We ran DFT-HSE06 on KCoF3 (No. 123) and found that its magnetic moment is 0.00 μB/atom.
When MnPt5Ga4 (P4/mmm) is calculated with DFT-r2SCAN, the magnetic moment is 0.43 μB/atom.